First-principles data

Zr2SnGeO8 [Cmm2, orthorhombic] by DFT-LDA (remark: doubtful: it includes the strain energy of another functional's geometry) → formation enthalpy -2.9 eV per atom
MgCd2Te3 [I-4m2, tetragonal] by PBE+D3 → formation enthalpy -0.6 eV per atom